Computed values

formula	symmetry	system	theory	remark	result
FeSi-type RuSi	P213	interstitial Ti	HSE06 hybrid DFT	the guest may have taken a host atom's site	distance from the Ti atom to its nearest neighbour, Si (charge +2) 2.42 Å
GeSi$_3$	P$\bar{4}$m2, no. 115	titanium interstitial (Ti$_\text{i}$), ordered phase of the alloy	r2SCAN meta-GGA	-	distance from the Ti atom to its nearest neighbour, Si (charge +1) 2.49 Å; distance from the Ti atom to its nearest neighbour, Si (charge 0) 2.47 Å